Computed values

We ran PBE on a two-dimensional structure of HfPt3Se8 (+2.4% in-plane biaxial strain) and found that its total energy per atom referenced to zero strain is 10.96 meV per atom and its average in-plane stress (tensile positive) is 1.774 N/m.

We ran PBEsol on wurtzite SiGe in P6_3mc, No. 186 (biaxially strained by +3.6% in the (0001) plane) and found that its total energy per atom referenced to zero strain is 31.89 meV per atom and its half-trace of the in-plane stress tensor (compression negative) is 6.072 GPa.

When a two-dimensional structure of ZrMo2O8 (uniaxially strained in-plane by +3.2%, normal to a shortest lattice vector, remaining dimensions unchanged) is calculated with PBEsol, the total energy per atom referenced to zero strain is 4.505 meV per atom and the uniaxial stress (tension positive) is 1.978 N/m.

When SnSi3C4 in Amm2, No. 38 (ε_[001] = +1.5%, uniaxial) is calculated with PBE, the total energy per atom referenced to zero strain is 2.060 meV per atom and the applied uniaxial stress (σ > 0 for tension) is 3.844 GPa.